Q: What does PBEsol give for a (010)-oriented surface of TiHfSiGe (space group Pm, No. 6) (12.9 Å film)?
A: The average nearest-neighbour interatomic distance is 2.537 Å, the height difference between the highest and lowest nuclei in the film is 11.46 Å and the smallest interatomic separation is 2.443 Å.

Task: estimate the PBEsol result for a (100)-oriented surface of rammelsbergite (NiAs2) (7.1 Å film).
Answer: average nearest-neighbour interatomic distance 2.276 Å, height difference between the highest and lowest nuclei in the film 6.605 Å and smallest interatomic separation 2.247 Å

Task: estimate the r2SCAN result for a (100)-oriented surface of D0a Ni3Nb (6.3 Å film).
Answer: average nearest-neighbour interatomic distance 2.487 Å, height difference between the highest and lowest nuclei in the film 4.170 Å and smallest interatomic separation 2.420 Å

Q: What does PBE+D3(BJ) give for a two-dimensional crystal of Sb2Se2Te (space group R-3m, No. 166) (2 layers)?
A: The average nearest-neighbour interatomic distance is 2.875 Å, the thickness t measured between outermost atomic centres is 16.70 Å and the average spacing between adjacent layers is 9.559 Å.

Task: estimate the PBEsol result for the (100) surface of GaAl4As5 (space group I-4) (4.5 Å film).
Answer: average nearest-neighbour interatomic distance 2.584 Å, height difference between the highest and lowest nuclei in the film 3.866 Å and smallest interatomic separation 2.575 Å

Task: estimate the PBEsol result for a (110)-oriented surface of Ni2Pd2Co (space group I4mm, No. 107) (5.6 Å film).
Answer: average nearest-neighbour interatomic distance 2.461 Å, height difference between the highest and lowest nuclei in the film 3.879 Å and smallest interatomic separation 2.318 Å

Task: estimate the PBE result for the (010) surface of Lu2InAl2As (space group Amm2) (8.4 Å film).
Answer: average nearest-neighbour interatomic distance 2.767 Å, height difference between the highest and lowest nuclei in the film 7.541 Å and smallest interatomic separation 2.620 Å

Task: estimate the PBEsol result for a (11-20)-oriented surface of La2O2Se (space group P-3m1, No. 164) (4.0 Å film).
Answer: average nearest-neighbour interatomic distance 2.362 Å, height difference between the highest and lowest nuclei in the film 2.322 Å and smallest interatomic separation 2.194 Å

Q: What does LDA give for the (001) surface of VSi2 (space group Fddd) (12.5 Å film)?
A: The average nearest-neighbour interatomic distance is 2.429 Å, the height difference between the highest and lowest nuclei in the film is 10.54 Å and the smallest interatomic separation is 2.376 Å.

Task: estimate the PBE result for a (110)-oriented surface of rock-salt TiC (15.3 Å film).
Answer: average nearest-neighbour interatomic distance 2.126 Å, height difference between the highest and lowest nuclei in the film 13.78 Å and smallest interatomic separation 2.033 Å

Task: estimate the PBE result for the (100) surface of MgSiO3 (space group C2/m) (15.6 Å film).
Answer: average nearest-neighbour interatomic distance 1.786 Å, height difference between the highest and lowest nuclei in the film 14.51 Å and smallest interatomic separation 1.630 Å

Task: estimate the PBE result for a (110)-oriented surface of rock-salt BaTe (space group Fm-3m, No. 225) (7.5 Å film).
Answer: average nearest-neighbour interatomic distance 3.478 Å, height difference between the highest and lowest nuclei in the film 4.975 Å and smallest interatomic separation 3.430 Å

Q: What does PBE give for a (100)-oriented surface of FeMoP (space group Pnma, No. 62) (11.8 Å film) (remark: doubtful)?
A: The average nearest-neighbour interatomic distance is 2.286 Å, the height difference between the highest and lowest nuclei in the film is 11.48 Å and the smallest interatomic separation is 2.160 Å.

Q: What does PBEsol give for a (11-20)-oriented surface of Al2YSi2 (space group P-3m1, No. 164) (6.3 Å film)?
A: The average nearest-neighbour interatomic distance is 2.565 Å, the height difference between the highest and lowest nuclei in the film is 4.492 Å and the smallest interatomic separation is 2.479 Å.

Task: estimate the PBEsol result for a (100)-oriented surface of FeCo (space group Cmmm, No. 65) (5.6 Å film).
Answer: average nearest-neighbour interatomic distance 2.337 Å, height difference between the highest and lowest nuclei in the film 4.141 Å and smallest interatomic separation 2.326 Å

Q: What does PBE give for the (110) surface of MoGeSi (space group I4mm) (9.3 Å film)?
A: The average nearest-neighbour interatomic distance is 2.571 Å, the height difference between the highest and lowest nuclei in the film is 7.175 Å and the smallest interatomic separation is 2.521 Å.

Task: estimate the PBEsol result for a (11-20)-oriented surface of InScN2 (space group R-3m, No. 166) (8.1 Å film).
Answer: average nearest-neighbour interatomic distance 2.173 Å, height difference between the highest and lowest nuclei in the film 6.450 Å and smallest interatomic separation 2.073 Å

Q: What does PBEsol give for a thin (0001)-oriented layer of Pb (about 12 Å thick, with Sn for the outermost Pb)?
A: The average nearest-neighbour interatomic distance is 3.322 Å, the thickness t measured between outermost atomic centres is 8.444 Å and the substituent–host nearest-neighbor distance in the film is 3.322 Å.

Task: estimate the PBEsol result for a (001)-oriented surface of Fe2MoB4 (space group Immm, No. 71) (6.3 Å film).
Answer: average nearest-neighbour interatomic distance 1.939 Å, height difference between the highest and lowest nuclei in the film 4.555 Å and smallest interatomic separation 1.794 Å

Q: What does PBE give for a (110)-oriented surface of zinc-blende BP (space group F-43m, No. 216) (11.3 Å film)?
A: The average nearest-neighbour interatomic distance is 1.938 Å, the height difference between the highest and lowest nuclei in the film is 9.918 Å and the smallest interatomic separation is 1.895 Å.

Task: estimate the PBEsol result for a (110)-oriented surface of Mo2W (space group I4/mmm, No. 139) (8.9 Å film).
Answer: average nearest-neighbour interatomic distance 2.646 Å, height difference between the highest and lowest nuclei in the film 6.519 Å and smallest interatomic separation 2.637 Å

Task: estimate the r2SCAN result for the (010) surface of In4AlGaAs6 (space group Cm) (18.9 Å film).
Answer: average nearest-neighbour interatomic distance 2.521 Å, height difference between the highest and lowest nuclei in the film 17.16 Å and smallest interatomic separation 2.449 Å

Q: What does PBEsol give for a (100)-oriented surface of MgGeO3 (space group C2/m, No. 12) (5.3 Å film)?
A: The average nearest-neighbour interatomic distance is 1.862 Å, the height difference between the highest and lowest nuclei in the film is 3.998 Å and the smallest interatomic separation is 1.755 Å.

Task: estimate the PBEsol result for a (110)-oriented surface of IrCoHfSi2 (space group Cmme, No. 67) (4.8 Å film).
Answer: average nearest-neighbour interatomic distance 2.341 Å, height difference between the highest and lowest nuclei in the film 3.887 Å and smallest interatomic separation 2.229 Å

Task: estimate the PBEsol result for a sheet of Si7C.
Answer: average nearest-neighbour interatomic distance 2.014 Å, thickness t measured between outermost atomic centres 0.000 Å, a-axis length 7.356 Å, mean C–neighbor distance (3 nearest neighbors) 1.854 Å and mean Si–neighbor distance (3 nearest neighbors) 2.172 Å

Task: estimate the r2SCAN result for a (110)-oriented surface of Cu2NbTi (space group P4mm, No. 99) (8.8 Å film).
Answer: average nearest-neighbour interatomic distance 2.562 Å, height difference between the highest and lowest nuclei in the film 6.725 Å and smallest interatomic separation 2.495 Å

Q: What does PBEsol give for a (110) film of CoAgAl2 (about 8 Å thick (on the ordered crystal's own axes), with Sn for the outermost Al)?
A: The average nearest-neighbour interatomic distance is 2.519 Å, the thickness t measured between outermost atomic centres is 6.924 Å and the substituent–host nearest-neighbor distance in the film is 2.565 Å.

Q: What does PBEsol give for a (11-20)-oriented surface of Al2CS (space group P3m1, No. 156) (3.4 Å film)?
A: The average nearest-neighbour interatomic distance is 1.959 Å, the height difference between the highest and lowest nuclei in the film is 1.967 Å and the smallest interatomic separation is 1.855 Å.

Q: What does r2SCAN+D3(BJ) give for a two-dimensional crystal of In4Se3S (space group C2/m, No. 12) (2 layers)?
A: The average nearest-neighbour interatomic distance is 2.600 Å, the thickness t measured between outermost atomic centres is 13.72 Å and the average spacing between adjacent layers is 8.375 Å.

Task: estimate the PBEsol result for a two-dimensional crystal of In3Sb3Se2STe6.
Answer: average nearest-neighbour interatomic distance 2.841 Å, thickness t measured between outermost atomic centres 6.902 Å, a-axis length 7.190 Å, mean Se–neighbor distance (3 nearest neighbors) 2.805 Å and mean S–neighbor distance (3 nearest neighbors) 2.678 Å

Task: estimate the PBE result for a (110) film of AlAs (about 10 Å thick, with Sb for the outermost As).
Answer: average nearest-neighbour interatomic distance 2.489 Å, thickness t measured between outermost atomic centres 9.121 Å and substituent–host nearest-neighbor distance in the film 2.604 Å

Q: What does PBE+D3(BJ) give for a two-dimensional crystal of Sb2Te3 (space group R-3m, No. 166) (2 layers)?
A: The average nearest-neighbour interatomic distance is 3.021 Å, the thickness t measured between outermost atomic centres is 17.39 Å and the average spacing between adjacent layers is 10.02 Å.